Calculated properties

[r2SCAN] Sm₃ErO₆ (R-3, #148) (remark: 4f levels left out): calculated smallest direct gap = 4.59 eV
[r2SCAN] Gd₆WO₁₂ (R-3, #148): mass density = 8.18 g/cm3, energy above the lowest-energy combination of other phases = -19 meV atom⁻¹, cohesive energy Ec = 7.00 eV per atom
[r2SCAN] Sr₂Zn₃O₅ (Immm, #71): calculated Eg = 1.0 eV
[RPBE] NiGe₂ (Cmce, #64), (101)-oriented surface, spin polarisation off: surface energy = 0.6 J m-2
[r2SCAN] RbZn₄P₃ (R-3m, #166): net spin moment = 0.0 μB/atom
[a hydrogen-like model (on r²SCAN+rVV10's band mass)] InAs, Se-on-As substitution (SeAs) (remark: a hydrogen-like estimate): donor ionisation energy EC − ED calculated with HSE06 = 0.00 eV, min(ET − EV, EC − ET) for the deepest defect level in HSE06 = 0.00 eV
[r2SCAN] Ti3C2Sb (P63/mmc): heat of formation = -0.9 eV per atom
[r²SCAN+rVV10] NdTe₃ (Cmcm, #63): heat of formation = -1.2 eV per atom